DFT results

r2SCAN with a full core hole gives an O atom (of a hydroxyl; neighbours Ga at 2.02 Å (which has 5 O), Zn at 2.02 Å (5 O), Ga at 2.08 Å (5 O); H at 0.970 Å; 0.97 Å from the defect) at interstitial H (charge +1; as a hydroxyl; nearest metals Ga at 2.4 Å, Ga at 2.7 Å, Zn at 2.7 Å, Ga at 2.8 Å and Ga at 3.2 Å) in amorphous InGaZnO4 (1 eV broadening, energy scale calibrated to ZnO's measured peak) (remark: not checked against measurements; a learned potential made the glass; includes a lasting rearrangement of the glass) an absolute height of the 1st of 2 peaks in the oxygen K-edge absorption spectrum of 1.52 Mb and an oxygen K-edge photoabsorption cross section at peak 2 of 2 of 0.77 Mb.